DFT results

When BiSbSeTe$_2$ [P2/m, #10] (+0.75% uniaxial strain along [010]) is calculated with rVV10, the lowest optical phonon at the zone centre (negative if imaginary) is 39.13 cm⁻¹. We ran PBEsol on ZrCuInAl [Pmmm] and found that its formation energy is -0.32 eV/atom. We ran mBEEF on Ag$_2$AsO$_8$PSr$_2$ [Amm2, #38] and found that its formation energy is -2.18 eV/atom. We ran revTPSS on AlRu$_2$Sc$_3$ [P4/mmm, #123] (remark: doubtful: it includes the strain energy of another functional's geometry) and found that its formation energy is -0.55 eV/atom. When O$_2$Sc$_2$Se [P-3m1, #164] is calculated with PBEsol, the bulk modulus is 138 GPa. When PdZr [Cmcm, #63] is calculated with PBEsol, the volume is 18.5 Å³/atom. We ran M08-SO on In$_3$ScTe$_6$ [R3, #146] and found that its calculated smallest direct gap is 2.031 eV. When In3GaAs3Sb [R3m] is calculated with PBEsol, the bulk modulus is 55 GPa. When AlO$_3$Sb [Pm-3m, #221] is calculated with MS2, the volume is 10.3 Å³/atom. We ran HSE12s on MgSnTa$_2$ [P4/mmm, #123] and found that its density of states within about 0.2 eV of the Fermi level is 0.346 states/eV per atom and its mean Fermi velocity is 5.546 10⁵ m/s. We ran HSE06 on InOPSe$_2$Te [P1, #1] and found that its volume is 28.8 Å³/atom. When Si$_{13}$Sn [R3m, #160] is calculated with PBEsol, the bulk modulus is 87 GPa.